formula  space group  case  functional  result
AsGa₆InSb₆  Cm  neutral missing Sb atom (site 3 of 6), 42-atom cell  WC  theoretical highest occupied to lowest unoccupied eigenvalue gap 0.000 eV
Cu2CdGeTe4  I-42m  In substituting for Cd, 1 in 5  r²SCAN+SOC  theoretical highest occupied to lowest unoccupied eigenvalue gap 0.000 eV
As₅Ga₆Sb  P3m1  In-on-Ga substitution (site 2 of 6), 1 in 18  revTPSS  theoretical highest occupied to lowest unoccupied eigenvalue gap 0.000 eV
AuBaSb  P6₃/mmc  neutral missing Sb atom, 24-atom cell  GGA-PBEsol  theoretical highest occupied to lowest unoccupied eigenvalue gap 0.000 eV
In₈P₃Sb₅  Cm  -  r²SCAN  theoretical highest occupied to lowest unoccupied eigenvalue gap 0.000 eV
HgZn7S4Te4  P3m1  neutral Cu interstitial, 48-atom cell  GGA-PBEsol  theoretical highest occupied to lowest unoccupied eigenvalue gap 0.000 eV
CaCl₆Li₂Mg  R3  Sb-on-Mg substitution, 1 in 4  DSH  theoretical highest occupied to lowest unoccupied eigenvalue gap 3.921 eV; total spin moment per cell 1 Bohr magnetons; largest on-site spin moment 0.657 Bohr magnetons
GeTe  P4/m  -  HSE  theoretical highest occupied to lowest unoccupied eigenvalue gap 0.000 eV
CoNaO₆WY  P2₁  neutral missing Y atom, 40-atom cell  HISS  theoretical highest occupied to lowest unoccupied eigenvalue gap 2.395 eV; total spin moment per cell 15 Bohr magnetons; largest on-site spin moment 3.235 Bohr magnetons
AsAu₂PSr₂  P-6m2  -  PBEsol+D3(BJ)  theoretical highest occupied to lowest unoccupied eigenvalue gap 0.000 eV
stannite CdCu₂SnTe₄  -  P-on-Te substitution, 1 in 16  r²SCAN+D3(BJ)-ATM  theoretical highest occupied to lowest unoccupied eigenvalue gap 0.000 eV
Pb3Sn2S5  Immm  -  r²SCAN  theoretical highest occupied to lowest unoccupied eigenvalue gap 0.135 eV